| crystal | symmetry | case | functional | energy difference ΔE with respect to the unstrained lattice [meV/atom] | mean in-plane stress (negative in compression) [GPa] |
|---|---|---|---|---|---|
| RhAsSe | P213 | +1.5% biaxial strain in the (111) plane | r2SCAN meta-GGA | 6.439 | 3.770 |